Task: estimate the HSE06 result for a neutral Cu interstitial in In4P2AsSb (space group Cm) (32-atom cell).
Answer: theoretical widest band gap in the vicinity of the Fermi level 0.277 eV and theoretical energy gap between occupied and unoccupied states 0.000 eV

Task: estimate the PET-OMat-S (machine-learned potential) result for monoclinic HfZr2Fe7Co2 (space group C2, No. 5).
Answer: VRH shear modulus G 59.15 GPa, Hill Young's modulus E_H 150.9 GPa, highest Γ-point phonon frequency of the simulation cell 339.4 cm-1, formation energy referenced to the R-3m phases of HfZr2Co9 and HfZr2Fe9 -2.759 meV/atom, Poisson's ratio (Hill) 0.275 and longitudinal sound speed in the polycrystalline material 4.653 km/s

Q: What does PET-OMat-S (machine-learned potential) give for monoclinic Fe2Co8Ni5Pd (space group Cm, No. 8)?
A: The compression modulus is 162 GPa.

Q: What does HISS give for an As substitutional on Si (As_Si) (6-fold site) in trigonal Nb10Si7 (space group P-31m, No. 162) (1 in every 14 substituted)?
A: The DOS within ~0.4 eV of E_F is 0.371 states/eV per atom.